DFT results

Crystal, Space group, Case, Functional, Computed smallest valence-to-conduction band gap at the same k-point [eV]
trigonal CaH₁₂O₆Br₂, P321, -0.5% uniaxial strain along [0001], DFT-PBEsol, 4.127